First-principles data

Calculations on Cd4Hg2S4SeTe (space group P1) (+1.5% biaxial strain in the (001) plane) with MACE-MPA-0 (machine-learned potential) yield an energy relative to the unstrained cell of 2.712 meV/atom and a mean in-plane stress, positive in tension of 1.010 GPa.